Simulation summary

Formula & Symmetry & System & Theory & Remark & Substitution energy [eV] \\
\hline
HgZnSe$_2$ & P3m1 & Cd on the Zn site (site 4 of 4), 1 in 12 & SevenNet-l3i5 (machine-learned potential) & - & 0.1 \\
Ga4AlAs4Sb & R3m & Sn substituting for Al, 1 in 4 & AM05 & doubtful: it includes the strain energy of another functional's geometry & 1.1 \\
Y$_2$CuNi$_3$Ge$_4$ & P-4m2 & As on the Ge site (site 2 of 3), 1 in 12 & HSE & - & -0.1 \\
Nb$_2$W$_2$S$_5$Se$_3$ & Pm & Sb on the Se site (site 1 of 3), 1 in 6 & PET-OMAD-S (machine-learned potential) & doubtful: it includes the strain energy of another functional's geometry & 1.8 \\
Lu$_2$ScAlO$_6$ & R3 & Zr on the Sc site, 1 in 4 & BEEF-vdW & doubtful: it includes the strain energy of another functional's geometry & 1.8 \\
Ti$_2$Nb$_4$CN$_5$ & P1 & O on the N site (site 1 of 5), 1 in 15 & SevenNet-l3i5 (machine-learned potential) & - & -1.3 \\
Ru$_4$Cu$_3$O$_{12}$ & Im-3 & P on the O site, 1 in 24 & r²SCAN & - & 2.4 \\
V$_4$Rh$_4$Co & I4/mmm & Cu on the Rh site, 1 in 12 & GGA-PBEsol & - & 1.0 \\